Compound, System, Functional, Remark, Result
reaction Rh(acac)* + O* → Rh* + CH3C(O)2CHC(CH3)O* on Rh(100), acac: acetylacetonate, optB88-vdW//rev-vdW-DF2, the same calculation in rev-vdW-DF2 missed its lab check, activation energy relative to the separately adsorbed reactants 1.41 eV
surface reaction SiH4(ads) + Cl(ads) → SiH3(ads) + HCl(ads) on Mo(321) bearing 7.2 preadsorbed Cl per nm², 1.11 nm² cell, r2SCAN+rVV10//rev-vdW-DF2, "the same calculation in rev-vdW-DF2 missed its lab check on clean surfaces' barriers; an adsorbed state may be short-lived; it may split as it lands; the barrier may be far too high, as the path may not begin at the reactant's lowest pose; the layer rearranges into a higher form than its reference, and a lower one may exist; the path's real top is probably higher; a lower path, on which other bonds change too, may exist; only an estimate, as no saddle converged", activation energy relative to the separately adsorbed reactants 3.22 eV
surface reaction N2H4(ads) + Cl(ads) → NH2NH(ads) + HCl(ads) on Ru(0001) bearing 5.9 preadsorbed Cl per nm², 1.02 nm² cell, r2SCAN+rVV10//rev-vdW-DF2, the same calculation in rev-vdW-DF2 missed its lab check on clean surfaces' barriers, activation energy relative to the separately adsorbed reactants 1.93 eV; activation barrier for the back reaction starting from separately adsorbed products 0.88 eV